Computed values

Compound	Space group	Case	Functional	Remark	γ_surf [J/m^2]
CN2Ti3	Immm	(001)-oriented surface, d_slab = 4.5 Å	WC	doubtful: it includes the strain energy of another functional's geometry	3.21
In3AlAs4	Cm	(010) surface, 6.3 Å film	PET-MAD-S 1.6 (machine-learned potential)	-	0.67